First-principles data

bare Cu(100), surface Cu atom (bonded to H and 8 Cu, and to Si of the adsorbate; 0.1 Å above the adsorbate-free surface's top heavy atom; one of 4 alike) beside reacted Si2H6 (split into 2 × SiH3 (on Cu)), coverage 0.99 per nm² by RPBE ΔSCF on r2SCAN+rVV10 geometries (remark: its lab check passed, but had no case like this; other products may be lower) -> Cu 2p3/2 binding energy (referenced to the Fermi level, calibrated to one measured line) 933.03 eV, copper 2p3/2 core-electron binding energy shift (ΔCEBE) from the same level in the substrate 0.22 eV